DFT results

Crystal	Symmetry	System	Method	Remark	Result
RuTi	Pm-3m, #221	Sn diffusion via vacancies, substitutional on the Ti site, paired with a Ti vacancy, chemical potentials limited by the elemental phases or spontaneous vacancy formation, competing compounds neglected	optB86b-vdW on r²SCAN geometries	the same calculation in r2SCAN missed its lab check; an upper bound; diffusion in real samples may be far faster	activation energy of diffusion with equilibrium vacancies, Ru-rich 4.46 eV; activation energy of diffusion with equilibrium vacancies, Ti-rich 5.99 eV
Pt segregated at the Σ7 (21-30)[0001] symmetric tilt grain boundary in hcp Ru	-	solute concentration at the boundary of 1 atom/0.61 nm²	PBEsol	the same calculation in r2SCAN missed its lab check	min E_seg vs. substitutional solute in bulk Ru (E_seg < 0: segregation favored) -0.46 eV
HBr on OH/H-terminated AlN(10-10), one OH per top Al and one H per top N	-	coverage 1.08 per nm², reacted: split into Br (unbound) and H (on O), 1 Br-H bond opened	rev-vdW-DF2//r²SCAN+rVV10	not checked against measurements; the surface is metastable, as it has a lower form; other products may be lower	reactive adsorption energy from the gas (negative if exothermic) -0.80 eV
initially clean buckled-dimer Si(100)-p(2×2) with 13.5 F atoms added per nm²	-	one impact of a neutral 25 eV Ar atom, incident along the normal, aimed at a point 0.1 Å from the highest atom, which is F, on a line that passes 0.10 Å from F 1.0 Å above the top and 1.01 Å from Si 0.2 Å below the top, slab at 0 K, depths below the host's highest atom, negative above it	r²SCAN molecular dynamics	the slab is thin for this impact; one trajectory, not a mean	instantaneous depth of the bombarding particle 1.2 fs into the trajectory -4.20 Å; instantaneous depth of the bombarding particle 7.1 fs into the trajectory -3.55 Å; instantaneous depth of the bombarding particle 13.1 fs into the trajectory -2.90 Å; instantaneous depth of the bombarding particle 19.9 fs into the trajectory -2.27 Å; instantaneous depth of the bombarding particle 36.5 fs into the trajectory -1.63 Å; instantaneous depth of the bombarding particle 61.2 fs into the trajectory -1.03 Å
bare Pt(111)	-	Cl atom (bonded to 3 Pt of the surface; one of 2 alike) of the adsorbed product of the step WCl4* → WCl3* + Cl* (earlier: WCl5 dissociates at its bond to Cl), coverage 0.94 per nm²	r²SCAN on r²SCAN+rVV10 geometries	the program warned about the relaxation's electronic state; the product may have lower forms	initial-state Bader charge of Cl (no core hole) -0.31 e; atoms-in-molecules (AIM) charge on Cl with the core vacancy present and its charge counted 0.03 e; Bader electrons gained by the adsorbate upon core-hole creation (overestimates the charge transfer) 0.71
monoclinic HfO2	P2_1/c, #14	Ta(Hf)-Sr(Hf) associate, charge -1, atom: Ta with 7 O at 1.90 to 2.25 Å, part of the defect	r²SCAN ΔSCF	such values missed their lab check, which had only other elements; the frozen core may make Ta's shifts 10 to 20% too large	Ta 4f core-level binding energy shift relative to substitutional Ta on the Hf site in charge state +1 -0.63 eV; initial-state contribution to the Ta 4f core-level shift relative to substitutional Ta on the Hf site in charge state +1 -0.66 eV; final-state contribution to the Ta 4f core-level shift relative to Ta on the Hf site in charge state +1 0.03 eV
pristine ZrN(100)	-	ordered monolayer of the carboxylic acid C11H5F17O2 (R-COOH → RCOO* + ½ H2, R = 1H,1H,2H,2H-perfluorodecyl), molecules packed at 3.82 per nm², 2 to a cell	optB88-vdW on rev-vdW-DF2 geometries	this kind of calculation missed its lab check; such changes were mostly too negative; noisy by about 0.05 eV	work function shift relative to the uncoated surface 2.18 eV
amorphous In-Ga-Zn-O (In:Ga:Zn = 3:2:1)	-	mean spectrum of 8 random O atoms, quenched structure 2, no defects, broadening of 1 eV, energy axis shifted so the ZnO peak matches experiment	r²SCAN with a full core hole	not checked against measurements; a learned potential made the glass	X-ray absorption cross-section σ at O K-edge peak 1 of 2 0.90 Mb; O K-edge absorption cross section at the 2nd of 2 peaks 0.77 Mb
V_O–2H complex in low-density a-InGaZnO4 (5.53 g/cm³)	-	averaged over sites	HSE06 (relaxed in HSE06) + transition-state theory with r²SCAN prefactors	a learned potential made the glass; not checked against measurements	log10 hop frequency per second over the lowest barrier taking two H bonded to metals to H2, charge 0, 100 °C -4.8; log10 hop frequency per second over the lowest barrier taking two H bonded to metals to H2, charge 0, 250 °C 0.4; log10 hop frequency per second over the lowest barrier taking two H bonded to metals to H2, charge 0, 400 °C 3.3
layered hexagonal Al0.67Sc0.33N co-doped with 8.33 cat% Ca and 8.33 cat% Hf, held flat	-	zero pressure, one Al24Sc16Hf4Ca4N48 SQS	r²SCAN+rVV10	not checked against measurements	a lattice parameter 3.522 Å; lattice parameter c 4.400 Å
clean Ir(111) surface	-	band of the antisymmetric C-H stretch of CH3 bonded to N (2 modes per cell) at the reacting site before the step SiMe3* → SiMe2* + Me* (earlier: SiMe3(NMe2) dissociates at its bond to NMe2), cell area 1.0 nm²	PBEsol	not checked against measurements	integrated IR absorption intensity per cell, polarised along the surface normal 0.4 km/mol
cassiterite (SnO2)	-	Rh(Sn), minimum-energy configuration at every charge state	HSE06	not checked against measurements	relaxation volume in charge state +1 with the Fermi level at the valence band maximum -6.0 Å^3; relaxation volume of the defect with charge +1, electron chemical potential at the CBM 2.9 Å^3